Simulation summary

crystal, symmetry, case, theory, work function [eV], experimental value
NdRuSi2, P21/m, (010) surface, r2SCAN, 3.84, -
Co3B, Cmcm, (041) surface, r2SCAN, 4.51, -
TiMo2Fe2Ru4Zn2Sb, I4/mmm, (102) surface, r2SCAN, 4.27, -
Fe₂AsP(101), P2₁/m, -, PBEsol, 5.04, -
TiVAs₂(001), P2₁/m, -, PBEsol, 4.60, -
Sc₂ZnAl₃(110), Fmmm, -, r2SCAN, 3.88, -
CrRu₄Ga₂Al(114), I4/mmm, -, r2SCAN, 4.71, -
LiMn₂Ga(331), Fm3̄m, -, r2SCAN, 3.73, -
TaV5C3, C2/m, (010) surface, r2SCAN, 3.46, -
Ni₁₃Pt₂(100), P1̄, -, r2SCAN, 4.45, -
Fe5AlB2, I4/mcm, (114) surface, r2SCAN, 4.32, -
BaZnGe(101̄3), P6₃/mmc, -, r2SCAN, 2.64, -
Mn2NiCu, I4/mmm, (100) surface, r2SCAN, 4.02, -
HfNbMn₃Al(112̄0), P6₃mc, -, r2SCAN, 4.02, -
YRhSb(101), Pnma, -, r2SCAN, 3.27, -
ZnSnSb2, Pmma, (001) surface, r²SCAN+rVV10, 4.66, -
Ti₂CrCoAs₂(100), P2₁/m, -, r²SCAN+rVV10, 3.33, -
Mg₂Mn₂C₃(201), C2/m, -, r2SCAN, 3.23, -
PrZn₃(211), Pnma, -, r2SCAN, 3.55, -
FeNi₂(101), Immm, -, r2SCAN, 4.98, -
CoSi(012), P2₁/c, without spin polarization, r2SCAN, 4.98, CoSi (P213): work function = 4.87 eV (polycrystal)
Mn₂GaGe(101), P4/mmm, -, r2SCAN, 4.06, -
Mn₂Ir(010), Cmmm, -, r2SCAN, 4.55, -
NiPt(213), I4₁/amd, -, r2SCAN, 4.96, -
Mn₂Be(310), I4/mcm, -, r2SCAN, 4.42, -
LaCo₄Ru(201), Cmmm, -, r2SCAN, 3.58, -
FeGa(101), Pnma, -, r2SCAN, 4.19, -